{"compound": "W2MoSi4Ge2", "space_group": "No. 5", "method": "PBE0", "remark": "doubtful: it includes the strain energy of another functional's geometry", "energy of mixing ΔE_mix (reference states: W2MoSi6 and W2MoGe6, both in space group C222) [meV atom⁻¹]": 26.55}
{"compound": "W2MoSiGe5", "space_group": "No. 5", "method": "PW91", "remark": "doubtful: it includes the strain energy of another functional's geometry", "energy of mixing ΔE_mix (reference states: W2MoSi6 and W2MoGe6, both in space group C222) [meV atom⁻¹]": 17.28}
{"compound": "W2MoSi3Ge3", "space_group": "No. 5", "method": "LDA", "energy of mixing ΔE_mix (reference states: W2MoSi6 and W2MoGe6, both in space group C222) [meV atom⁻¹]": 29.45}
{"compound": "W2MoSi5Ge", "space_group": "No. 1", "method": "PBEsol", "remark": "doubtful: it includes the strain energy of another functional's geometry", "energy of mixing ΔE_mix (reference states: W2MoSi6 and W2MoGe6, both in space group C222) [meV atom⁻¹]": 15.60}